Relaxed structures from a DFT study of Be on Ga's site next to Ga on As's site in GaAs (F-43m)

They can include metastable forms, forms that only their symmetry keeps from distorting, and reference structures, such as a clean host or a free molecule. Many lattices were held, and may come from another functional. Learned potentials proposed many of the starting structures, and made any amorphous part.

A supercell with the defect (107 As, 1 Be and 108 Ga atoms, charge -1), relaxed in r2SCAN:
216
Lattice="0 0 -17.0037 17.0042 0 0 0 -17.0043 0" pbc="T T T"
Ga 14.173 -8.501 -17.001
Ga 11.336 -5.667 -17.001
As 1.379 -15.611 -15.61
As 7.073 -15.596 -15.596
As 12.748 -15.584 -15.584
As 4.241 -12.767 -15.597
As 9.914 -12.754 -15.588
As 15.584 -12.754 -15.586
As 1.415 -9.921 -15.589
As 7.083 -9.924 -15.589
As 12.752 -9.919 -15.586
As 4.253 -7.089 -15.584
As 9.918 -7.087 -15.587
As 15.589 -7.075 -15.599
As 1.425 -4.289 -15.559
As 7.084 -4.254 -15.586
As 12.762 -4.25 -15.599
As 4.237 -1.45 -15.601
As 9.916 -1.418 -15.588
As 15.541 -1.411 -15.554
Ga 0.004 -14.178 -14.176
Ga 5.662 -14.177 -14.176
Ga 11.331 -14.171 -14.17
Ga 2.832 -11.344 -14.176
Ga 8.499 -11.339 -14.171
Ga 14.172 -11.336 -14.169
Ga -0.001 -8.497 -14.177
Ga 5.667 -8.507 -14.171
Ga 11.337 -8.501 -14.168
Ga 2.828 -5.69 -14.152
Ga 8.502 -5.667 -14.17
Ga 14.172 -5.666 -14.174
Ga 5.665 -2.828 -14.173
Ga 11.341 -2.836 -14.177
Ga 17.002 -2.837 -14.186
Ga 2.825 -0.01 -14.202
Ga 8.495 -0.001 -14.173
Ga 14.144 -0.004 -14.147
As 4.242 -15.596 -12.765
As 9.915 -15.588 -12.754
As 15.583 -15.586 -12.753
As 1.413 -12.752 -12.752
As 7.081 -12.756 -12.757
As 12.752 -12.753 -12.753
As 4.249 -9.924 -12.755
As 9.918 -9.92 -12.753
As 15.587 -9.915 -12.753
As 7.085 -7.086 -12.753
As 12.755 -7.083 -12.752
As 4.252 -4.254 -12.754
As 9.922 -4.252 -12.753
As 15.587 -4.251 -12.753
As 1.414 -1.419 -12.762
As 1.415 -7.099 -12.74
As 7.089 -1.42 -12.749
As 12.736 -1.42 -12.738
Ga 2.833 -14.175 -11.343
Ga 8.499 -14.171 -11.339
Ga 14.171 -14.169 -11.334
Ga -0.001 -11.332 -11.331
Ga 5.667 -11.339 -11.339
Ga 11.337 -11.336 -11.335
Ga 2.833 -8.511 -11.332
Ga 8.502 -8.502 -11.336
Ga 14.172 -8.498 -11.332
Ga -0.001 -5.668 -11.335
Ga 5.668 -5.667 -11.336
Ga 11.34 -5.666 -11.332
Ga 2.831 -2.834 -11.343
Ga 8.507 -2.834 -11.331
Ga 14.171 -2.836 -11.335
Ga 0 -0.004 -11.342
Ga 5.665 -0.001 -11.343
Ga 11.328 0 -11.329
As 1.415 -15.589 -9.921
As 7.084 -15.588 -9.923
As 12.752 -15.586 -9.918
As 4.25 -12.754 -9.924
As 9.918 -12.753 -9.92
As 15.587 -12.753 -9.914
As 1.414 -9.912 -9.913
As 7.085 -9.92 -9.92
As 12.754 -9.918 -9.917
As 4.251 -7.088 -9.92
As 9.92 -7.084 -9.918
As 15.587 -7.081 -9.912
As 1.417 -4.251 -9.92
As 7.085 -4.252 -9.916
As 12.757 -4.251 -9.913
As 4.249 -1.418 -9.922
As 9.926 -1.421 -9.912
As 15.587 -1.417 -9.919
Ga 14.172 -17.002 -8.5
Ga -0.001 -14.179 -8.496
Ga 5.668 -14.171 -8.507
Ga 11.338 -14.169 -8.5
Ga 2.833 -11.331 -8.51
Ga 8.503 -11.336 -8.501
Ga 14.173 -11.333 -8.497
Ga 0 -8.49 -8.489
Ga 5.67 -8.501 -8.501
Ga 11.34 -8.499 -8.498
Ga 2.837 -5.667 -8.502
Ga 8.505 -5.666 -8.498
Ga 14.178 -5.66 -8.489
Ga 0.002 -2.833 -8.499
Ga 5.661 -2.836 -8.497
Ga 11.348 -2.833 -8.49
Ga 2.835 0.001 -8.503
Ga 8.509 0 -8.511
As 4.254 -15.584 -7.09
As 9.92 -15.587 -7.086
As 15.589 -15.6 -7.075
As 7.085 -12.753 -7.086
As 12.756 -12.753 -7.083
As 1.415 -12.739 -7.1
As 4.251 -9.919 -7.086
As 9.921 -9.918 -7.084
As 15.588 -9.913 -7.079
As 1.419 -7.072 -7.072
As 7.086 -7.083 -7.083
As 12.757 -7.081 -7.081
As 4.239 -4.251 -7.077
As 9.925 -4.251 -7.081
As 15.594 -4.243 -7.069
As 1.418 -1.416 -7.087
As 7.1 -1.42 -7.102
As 12.764 -1.415 -7.074
Ga 11.338 -17.002 -5.666
Ga 2.829 -14.151 -5.692
Ga 8.504 -14.169 -5.667
Ga 14.173 -14.176 -5.665
Ga -0.001 -11.336 -5.666
Ga 5.669 -11.336 -5.666
Ga 11.341 -11.333 -5.666
Ga 2.837 -8.501 -5.665
Ga 8.506 -8.498 -5.666
Ga 14.179 -8.488 -5.659
Ga 5.664 -5.666 -5.666
Ga 11.35 -5.66 -5.66
Ga 8.503 -2.836 -5.668
Ga 5.691 -0.005 -5.694
Ga 0.03 -5.633 -5.634
Ga 2.816 -2.831 -5.649
Ga 14.202 -2.802 -5.636
Ga 0.003 -0.021 -5.644
As 1.425 -15.558 -4.293
As 7.085 -15.586 -4.255
As 4.252 -12.754 -4.254
As 9.924 -12.753 -4.251
As 1.417 -9.919 -4.251
As 7.085 -9.915 -4.252
As 12.759 -9.913 -4.251
As 9.926 -7.081 -4.251
As 7.085 -4.251 -4.251
As 4.285 -1.412 -4.298
As 9.919 -1.417 -4.251
As 12.764 -15.6 -4.249
As 15.588 -12.755 -4.25
As 4.238 -7.075 -4.249
As 15.596 -7.069 -4.243
As 1.369 -4.159 -4.162
As 12.769 -4.243 -4.244
As 15.675 -1.47 -4.163
Be 16.712 -3.126 -3.126
Ga 2.787 -0.056 -2.91
Ga -0.001 -14.189 -2.835
Ga 5.661 -14.179 -2.829
Ga 11.342 -14.179 -2.835
Ga 2.831 -11.344 -2.834
Ga 8.507 -11.333 -2.835
Ga 14.172 -11.337 -2.835
Ga 0.002 -8.499 -2.832
Ga 5.661 -8.496 -2.835
Ga 11.349 -8.49 -2.835
Ga 8.503 -5.668 -2.836
Ga 2.816 -5.644 -2.83
Ga 14.204 -5.633 -2.804
Ga 5.652 -2.838 -2.836
Ga 11.339 -2.833 -2.832
Ga 8.496 -0.004 -2.834
Ga 14.194 -0.021 -2.831
As 4.226 -15.612 -1.455
As 15.676 -4.159 -1.465
As 9.917 -15.589 -1.419
As 15.546 -15.559 -1.409
As 1.415 -12.762 -1.419
As 7.086 -12.752 -1.421
As 12.738 -12.739 -1.42
As 4.249 -9.921 -1.419
As 9.925 -9.912 -1.42
As 15.587 -9.919 -1.417
As 1.418 -7.085 -1.416
As 7.098 -7.099 -1.42
As 12.766 -7.072 -1.415
As 4.279 -4.289 -1.408
As 9.918 -4.251 -1.417
As 7.076 -1.419 -1.42
As 12.751 -1.416 -1.416
Ga 1.557 -1.275 -1.277
Ga 2.823 -14.205 -0.011
Ga 8.495 -14.175 -0.001
Ga 14.146 -14.151 -0.006
Ga 0 -11.344 -0.003
Ga 5.663 -11.344 -0.002
Ga 11.328 -11.33 -0.001
Ga 2.835 -8.502 0
Ga 8.507 -8.511 -0.001
Ga 5.687 -5.69 -0.006
Ga 0.004 -5.644 -0.018
Ga 2.792 -2.892 -0.042
Ga 8.495 -2.834 -0.003
Ga 14.19 -2.831 -0.018
Ga 16.929 -0.055 -0.048
Ga 5.636 -0.01 -0.009
Ga 11.335 0.001 0.001
